Calculated properties

Formula & System & Method & Remark & Fermi level relative to the conduction band minimum in the rigid-band model of the undoped host with the same number of electrons [eV] & DOS at the Fermi level in the rigid-band approximation (undoped host, same electron density) [per eV per cm³] \\
\hline
As-site-doped InAs (F-43m) with 6.6×10²⁰ S atoms per cm³ (3.7% of that sublattice) & ordered doping with neutral centers, lattice parameters constrained to undoped r2SCAN+rVV10 values, excluding spin-orbit coupling & DFT-r2SCAN & not checked against measurements & 1.344 & 3.5e+21 \\